| formula | case | theory | remark | result |
|---|---|---|---|---|
| InGaZnO4 (amorphous) | O atom (bonded to 4 Zn; 2.98 Å from the defect) at an O vacancy holding two H (charge +2; as one H on metal and a hydroxyl; the missing O was bonded to 3 In and 1 Zn; nearest metals In at 2.0 Å, In at 2.3 Å, In at 2.4 Å, Zn at 2.4 Å and Zn at 3.0 Å) | HSE06 on r2SCAN geometries | such values missed their lab check; a learned potential made the glass | C_Q (e²qQ/h) of ¹⁷O 3.69 MHz |
| In-Ga-Zn oxide (amorphous, 2:1:2 metal atomic ratio) | O atom (bonded to 3 Zn at 1.90 to 1.95 Å), pristine structure from quench run 3 | LAK on r2SCAN geometries | such values missed their lab check; a learned potential made the glass; the sign means little, as η is near 1 | C_Q (e²qQ/h) of ¹⁷O 3.43 MHz |
| In-Ga-Zn oxide (amorphous, 2:3:1 metal atomic ratio) | O atom (bonded to 2 Ga and 1 Zn; 3.96 Å from the defect) at an O vacancy (charge 0; the missing O was bonded to 2 In and 1 Ga; nearest metals In at 2.2 Å, In at 2.3 Å, Ga at 2.9 Å, In at 3.0 Å and Zn at 3.4 Å) | LAK on r2SCAN geometries | such values missed their lab check; a learned potential made the glass; it may ionize in a larger cell | C_Q (e²qQ/h) of ¹⁷O 5.86 MHz |
| In-Ga-Zn oxide (amorphous, 2:2:1 metal atomic ratio) | O atom (bonded to 2 In, 1 Ga and 1 Zn at 1.88 to 2.23 Å), pristine structure from quench run 5 | r2SCAN | such values missed their lab check; a learned potential made the glass | C_Q (e²qQ/h) of ¹⁷O 2.21 MHz; electric-field-gradient (EFG) asymmetry η 0.39 |
| amorphous indium zinc oxide with an atomic In:Zn ratio of 1:2 | O atom (bonded to 2 In and 2 Zn; 3.91 Å from the defect) at an O vacancy (charge 0; the missing O was bonded to 1 In and 3 Zn; nearest metals In at 1.3 Å, Zn at 1.7 Å, Zn at 2.4 Å, Zn at 2.6 Å and Zn at 3.5 Å) | r2SCAN | such values missed their lab check; a learned potential made the glass | C_Q (e²qQ/h) of ¹⁷O 3.65 MHz; electric-field-gradient (EFG) asymmetry η 0.40 |